| compound | symmetry | theory | DMC cohesive energy [eV per atom] |
|---|---|---|---|
| chloryl fluoride | No. 8 | diffusion Monte Carlo on cohesion (with LDA's fixed nodes) | 1.91 |
| Y4C3 | No. 220 | diffusion Monte Carlo on cohesion (with LDA's fixed nodes) | 6.16 |